crystal & space group & system & functional & result \\
\hline
copper gallium sulfide & No. 156 & (11$\bar{2}$0) surface, film 5.6 angstroms in thickness & PBEsol & mean nearest-neighbour (NN) spacing 2.224 angstrom; height difference between the highest and lowest nuclei in the film 4.338 angstrom; shortest interatomic distance d$_{min}$ 2.155 angstrom \\
FeMo$_{2}$ & - & (001)-oriented film, roughly 13 Å in thickness, a {110} face of the cubic parent, outermost molybdenum substituted with rhenium & PBE & mean nearest-neighbour (NN) spacing 2.571 angstrom; distance between the outermost atomic planes 10.49 angstrom; nearest-neighbor distance between a substituted site and the rest of the film 2.542 angstrom \\
MgZn2O3 & C2/m & (100) surface, 4.5 Å film & LDA & mean nearest-neighbour (NN) spacing 2.046 angstrom; height difference between the highest and lowest nuclei in the film 2.948 angstrom; shortest interatomic distance d$_{min}$ 2.016 angstrom \\
TlMo$_{3}$Te$_{3}$ & No. 176 & (0001) surface, film 9.1 angstroms in thickness & PBEsol & mean nearest-neighbour (NN) spacing 2.760 angstrom; height difference between the highest and lowest nuclei in the film 7.027 angstrom; shortest interatomic distance d$_{min}$ 2.420 angstrom \\
θ-tantalum nitride & No. 187 & (11$\bar{2}$0) surface, film 7.3 angstroms in thickness & PBEsol & mean nearest-neighbour (NN) spacing 2.133 angstrom; height difference between the highest and lowest nuclei in the film 5.669 angstrom; shortest interatomic distance d$_{min}$ 2.048 angstrom \\
Ga2SbBi & R3m & (11-20) surface, 6.7 Å film & PBE & mean nearest-neighbour (NN) spacing 2.716 angstrom; height difference between the highest and lowest nuclei in the film 5.095 angstrom; shortest interatomic distance d$_{min}$ 2.684 angstrom \\
Rb$_{2}$SiBrI$_{5}$ & No. 107 & (100) surface, film 11.8 angstroms in thickness & r2SCAN & mean nearest-neighbour (NN) spacing 2.866 angstrom; height difference between the highest and lowest nuclei in the film 11.72 angstrom; shortest interatomic distance d$_{min}$ 2.399 angstrom \\
rock-salt HfC & Fm-3m & (001) surface, 4.6 Å film & PBEsol & mean nearest-neighbour (NN) spacing 2.195 angstrom; height difference between the highest and lowest nuclei in the film 2.223 angstrom; shortest interatomic distance d$_{min}$ 2.195 angstrom \\
Al$_{2}$ScGa$_{3}$N$_{6}$ & No. 157 & (10$\bar{1}$0) surface, film 14.5 angstroms in thickness & PBEsol & mean nearest-neighbour (NN) spacing 1.895 angstrom; height difference between the highest and lowest nuclei in the film 13.12 angstrom; shortest interatomic distance d$_{min}$ 1.791 angstrom \\
Zr2N & P42/mnm & (001) surface, 4.9 Å film & PBEsol & mean nearest-neighbour (NN) spacing 2.118 angstrom; height difference between the highest and lowest nuclei in the film 3.135 angstrom; shortest interatomic distance d$_{min}$ 2.067 angstrom \\
AlSc$_{3}$N$_{4}$ & No. 166 & (11$\bar{2}$0) surface, film 7.7 angstroms in thickness & r2SCAN & mean nearest-neighbour (NN) spacing 2.071 angstrom; height difference between the highest and lowest nuclei in the film 6.220 angstrom; shortest interatomic distance d$_{min}$ 1.936 angstrom \\
Sb2Te3 & Pnma & sheet, 2 layers & PBE+D3(BJ) & mean nearest-neighbour (NN) spacing 2.895 angstrom; distance between the outermost atomic planes 12.82 angstrom; mean interlayer distance 6.810 angstrom \\
Pb$_{6}$S$_{5}$Se & No. 12 & (100) surface, film 6.3 angstroms in thickness & PBEsol & mean nearest-neighbour (NN) spacing 2.857 angstrom; height difference between the highest and lowest nuclei in the film 4.013 angstrom; shortest interatomic distance d$_{min}$ 2.837 angstrom \\
PbSiGe2 & R3m & (11-20) surface, 6.3 Å film & PBE & mean nearest-neighbour (NN) spacing 2.485 angstrom; height difference between the highest and lowest nuclei in the film 5.254 angstrom; shortest interatomic distance d$_{min}$ 2.373 angstrom \\
yttrium nickel borocarbide & No. 139 & (100) surface, film 7.0 angstroms in thickness & PBEsol & mean nearest-neighbour (NN) spacing 1.822 angstrom; height difference between the highest and lowest nuclei in the film 5.461 angstrom; shortest interatomic distance d$_{min}$ 1.457 angstrom \\
sodium carbide & No. 142 & (110) surface, film 4.7 angstroms in thickness & PBEsol & mean nearest-neighbour (NN) spacing 1.874 angstrom; height difference between the highest and lowest nuclei in the film 3.259 angstrom; shortest interatomic distance d$_{min}$ 1.262 angstrom \\
PbTl$_{3}$ & No. 194 & (0001) surface, film 8.4 angstroms in thickness & LDA & mean nearest-neighbour (NN) spacing 3.297 angstrom; height difference between the highest and lowest nuclei in the film 5.490 angstrom; shortest interatomic distance d$_{min}$ 3.209 angstrom \\
SnVSe$_{4}$ & No. 12 & atomically thin sheet, 2-layer-thick film & PBE+D3(BJ) & mean nearest-neighbour (NN) spacing 2.529 angstrom; distance between the outermost atomic planes 8.986 angstrom; mean interlayer distance 5.808 angstrom \\
indium & - & (110)-oriented film, ca. 13 Å thick, outermost indium exchanged for silver & PBEsol & mean nearest-neighbour (NN) spacing 2.876 angstrom; distance between the outermost atomic planes 9.396 angstrom; nearest-neighbor distance between a substituted site and the rest of the film 2.792 angstrom \\
bismuth selenochloride & No. 62 & (010) surface, film 6.2 angstroms in thickness & PBE & mean nearest-neighbour (NN) spacing 2.670 angstrom; height difference between the highest and lowest nuclei in the film 4.139 angstrom; shortest interatomic distance d$_{min}$ 2.564 angstrom \\
Cu2Sb-type diiron arsenide & - & (100) surface, film 9.2 angstroms in thickness & PBE & mean nearest-neighbour (NN) spacing 2.419 angstrom; height difference between the highest and lowest nuclei in the film 8.097 angstrom; shortest interatomic distance d$_{min}$ 2.334 angstrom \\
Al2PAs & Cm & (010) surface, 11.9 Å film & PBE & mean nearest-neighbour (NN) spacing 2.387 angstrom; height difference between the highest and lowest nuclei in the film 10.55 angstrom; shortest interatomic distance d$_{min}$ 2.333 angstrom \\
CoFe & - & (001) film, about 8 Å thick ({110} on the underlying cubic axes), with Cu for the outermost Fe & PBEsol & mean nearest-neighbour (NN) spacing 2.358 angstrom; distance between the outermost atomic planes 5.999 angstrom; nearest-neighbor distance between a substituted site and the rest of the film 2.423 angstrom \\
Bi2O2Te & I4/mmm & (101) surface, 3.8 Å film & PBE & mean nearest-neighbour (NN) spacing 2.339 angstrom; height difference between the highest and lowest nuclei in the film 1.971 angstrom; shortest interatomic distance d$_{min}$ 2.138 angstrom \\
GaLi$_{4}$Ni$_{5}$ & No. 83 & (110) surface, film 13.2 angstroms in thickness & PBE & mean nearest-neighbour (NN) spacing 2.445 angstrom; height difference between the highest and lowest nuclei in the film 13.10 angstrom; shortest interatomic distance d$_{min}$ 2.378 angstrom \\
CuSnO2 & P4mm & sheet, 2 layers & rev-vdW-DF2 & mean nearest-neighbour (NN) spacing 2.021 angstrom; distance between the outermost atomic planes 6.048 angstrom; mean interlayer distance 4.481 angstrom \\
Au$_{4}$Ti & No. 87 & (110) surface, film 13.6 angstroms in thickness & LDA & mean nearest-neighbour (NN) spacing 2.744 angstrom; height difference between the highest and lowest nuclei in the film 12.49 angstrom; shortest interatomic distance d$_{min}$ 2.673 angstrom \\
β-tin-type indium antimonide & No. 119 & (100) surface, film 8.7 angstroms in thickness & PBEsol & mean nearest-neighbour (NN) spacing 2.980 angstrom; height difference between the highest and lowest nuclei in the film 5.967 angstrom; shortest interatomic distance d$_{min}$ 2.950 angstrom \\
GaIn$_{4}$P$_{2}$As$_{3}$ & No. 160 & (11$\bar{2}$0) surface, film 4.2 angstroms in thickness & PBEsol & mean nearest-neighbour (NN) spacing 2.484 angstrom; height difference between the highest and lowest nuclei in the film 2.856 angstrom; shortest interatomic distance d$_{min}$ 2.289 angstrom \\
MoB & I41/amd & (110) surface, 4.4 Å film & PBEsol & mean nearest-neighbour (NN) spacing 2.019 angstrom; height difference between the highest and lowest nuclei in the film 2.680 angstrom; shortest interatomic distance d$_{min}$ 1.770 angstrom \\
rhodium germanide & - & (100)-oriented film, ca. 9 Å thick, outermost germanium exchanged for antimony & PBE & mean nearest-neighbour (NN) spacing 2.519 angstrom; distance between the outermost atomic planes 8.383 angstrom; nearest-neighbor distance between a substituted site and the rest of the film 2.650 angstrom \\
Li$_{3}$Na$_{3}$Cl$_{4}$I$_{2}$ & No. 10 & (110) surface, film 6.9 angstroms in thickness & PBEsol & mean nearest-neighbour (NN) spacing 2.484 angstrom; height difference between the highest and lowest nuclei in the film 6.728 angstrom; shortest interatomic distance d$_{min}$ 2.295 angstrom \\